surface-chlorinated monoclinic HfO₂(1̄11) (Cl coverage: 9.2 atoms/nm²), reaction Hf(HCOO)3* + Cl* → Hf vacancy + HfCl(HCOO)3(g) at a top Hf atom (originally bonded to 4 O and 3 Cl), 1.31 nm² cell; RPBE//r2SCAN+rVV10 (remark: not checked against measurements; includes the strain of a crowded layer; may include a rearrangement of the surface); desorption energy of the etch product: 0.25 eV
fluorinated wurtzite ZnO(10-10), with 11.9 F per nm², reaction Zn(CH3CN)* + 2 F* → Zn vacancy + ZnF2(CH3CN)(g) at a top Zn atom (originally bonded to 4 F and 1 O), 1.34 nm² cell; RPBE//r2SCAN+rVV10 (remark: not checked against measurements; the surface is metastable, as it has a lower form); desorption energy of the etch product: 1.09 eV
α-AlF₃(011̄2) (CN = 5 site), reaction Al(py)2* + 3 F* → Al vacancy + AlF3(py)2(g) (py = pyridine) at a top Al atom (originally bonded to 5 F), 1.92 nm² cell; rev-vdW-DF2//r2SCAN+rVV10 (remark: not checked against measurements; a state may be metastable); desorption energy of the etch product: 3.49 eV
surface-fluorinated β-Ga₂O₃(010), 11.6 F nm⁻², reaction Ga(py)2* + 3 F* → Ga vacancy + GaF3(py)2(g) (py = pyridine) at a top Ga atom (originally bonded to 3 F and 2 O), 1.37 nm² cell; rev-vdW-DF2//r2SCAN+rVV10 (remark: not checked against measurements; a state may be metastable; crowded by its periodic images; the surface is metastable, as it has a lower form); desorption energy of the etch product: 3.62 eV
fluorinated alpha-Al₂O₃(0001), 15.3 F/nm², reaction AlBr2* + F* → Al vacancy + AlFBr2(g) at a top Al atom (originally bonded to 3 O and 3 F), 1.37 nm² cell; HSE06-D3(BJ)//r2SCAN+rVV10 (remark: not checked against measurements; a state may be metastable); desorption energy of the etch product: 2.21 eV
Ag(111) with an adatom, reaction AgI(PMe3)* → AgI(PMe3)(g) at the added Ag atom (originally bonded to 3 Ag), 1.80 nm² cell; RPBE//r2SCAN+rVV10 (remark: not checked against measurements); desorption energy of the etch product: 0.41 eV
(100) HfF₄ with one additional HfF₄ unit, reaction Hf(Me2amd)* + 3 F* → HfF3(Me2amd)(g) (Me2amd = N,N'-dimethylacetamidinate) at the added Hf atom (originally bonded to 6 F), 1.52 nm² cell; HSE06-D3(BJ)//r2SCAN+rVV10 (remark: not checked against measurements); desorption energy of the etch product: 2.51 eV
GaF₃ (011̄2) facet at its site of sixfold coordination, reaction Ga(CH3)3* → Ga vacancy + Ga(CH3)3(g) at a top Ga atom (originally bonded to 6 F), 2.01 nm² cell; HSE06-D3(BJ)//r2SCAN+rVV10 (remark: not checked against measurements; a state may be metastable); desorption energy of the etch product: 2.84 eV
(101̄4) MgCl₂ surface, reaction Mg(py)2* + 2 Cl* → Mg vacancy + MgCl2(py)2(g) (py = pyridine) at a top Mg atom (originally bonded to 5 Cl), 1.56 nm² cell; r2SCAN+rVV10 (remark: not checked against measurements; a state may be metastable); desorption energy of the etch product: 2.17 eV
β-ZrF₄(100) + 1 ZrF₄ unit, reaction ZrCl4* → ZrCl4(g) at the added Zr atom (originally bonded to 6 F), 1.54 nm² cell; rev-vdW-DF2//r2SCAN+rVV10 (remark: not checked against measurements; a state may be metastable); desorption energy of the etch product: 1.02 eV
amorphous HfOF2, reaction HfCl4* → Hf vacancy + HfCl4(g) at a top Hf atom (originally bonded to 6 F), 1.39 nm² cell; ωB97M-V//r2SCAN+rVV10 (remark: not checked against measurements; a state may be metastable; one site of one small amorphous model); desorption energy of the etch product: 2.55 eV
(011̄2) InF₃ surface, reaction In(Me2amd)* + 2 F* → In vacancy + InF2(Me2amd)(g) (Me2amd = N,N'-dimethylacetamidinate) at a top In atom (originally bonded to 6 F), 1.17 nm² cell; ωB97M-V//r2SCAN+rVV10 (remark: not checked against measurements); desorption energy of the etch product: 4.89 eV
(101̄0) LaCl₃ surface, reaction La(NH3)* + 3 Cl* → La vacancy + LaCl3(NH3)(g) at a top La atom (originally bonded to 8 Cl), 1.96 nm² cell; rev-vdW-DF2//r2SCAN+rVV10 (remark: not checked against measurements); desorption energy of the etch product: 4.44 eV
clean In₂O₃(111) surface of the bixbyite phase, reaction In(tfac)3* + 3 H* (on O) → In vacancy holding 3 H + In(tfac)3(g) (tfac = trifluoroacetylacetonate) at a top In atom (originally bonded to 5 O), 1.78 nm² cell; RPBE//r2SCAN+rVV10 (remark: not checked against measurements; a state may be metastable; crowded by its periodic images); desorption energy of the etch product: -0.78 eV
(001) CuCl₂ surface, reaction Cu(NH3)* + 2 Cl* → Cu vacancy + CuCl2(NH3)(g) at a top Cu atom (originally bonded to 4 Cl), 1.67 nm² cell; HSE06-D3(BJ)//r2SCAN+rVV10 (remark: not checked against measurements; a lower magnetic state may exist; its electronic state is in doubt); desorption energy of the etch product: 2.42 eV
NiCl2(10-14), reaction Ni(NMe3)2* + 2 Cl* → Ni vacancy + NiCl2(NMe3)2(g) at a top Ni atom (originally bonded to 5 Cl), 1.44 nm² cell; ωB97M-V//r2SCAN+rVV10 (remark: not checked against measurements); desorption energy of the etch product: 2.06 eV